Computed values

CHGNet 0.3.0 (machine-learned potential) run on 4H-MnSrO₃ [P6₃/mmc, hexagonal], +2.4% uniaxial strain along [1-100], other dimensions held (remark: not the ground state) finished: energy relative to the unstrained cell = 3.164 meV/atom, uniaxial stress, positive in tension = 3.366 GPa
PET-OMat-S (machine-learned potential) run on AlGa₆Sb₇ [R3m, rhombohedral], +2.4% uniaxial strain along [0001] finished: energy relative to the unstrained cell = 4.481 meV/atom, uniaxial stress, positive in tension = 1.955 GPa